Calculated properties

Calculations on Cd<sub>3</sub>Zn<sub>2</sub>Se<sub>4</sub>Te (space group R3m) with DFT-r2SCAN yield a volume per atom of 28 A^3/atom.